Simulation summary

Task: estimate the r2SCAN result for an O atom (bonded to 4 In; 3.59 Å from the defect) at an O vacancy holding two H (charge +2; as one H on metal and a hydroxyl; the missing O was bonded to 1 In, 1 Ga and 2 Zn; nearest metals Ga at 1.9 Å, Zn at 2.1 Å, Zn at 2.5 Å, In at 2.6 Å and Ga at 3.5 Å) in InGaZnO₄ (amorphous, quench rate = 3 K/ps) (remark: not checked against measurements; a learned potential made the glass; includes a lasting rearrangement of the glass; without the cell's charged background, about 0.2 eV higher per unit of positive charge; with the core hole its sign may differ).
Answer: O 1s binding energy shift without final-state effects, relative to the O average in the defect-free film 0.75 eV and O 1s binding energy shift in the initial-state approximation, relative to the same atom without the defect -0.03 eV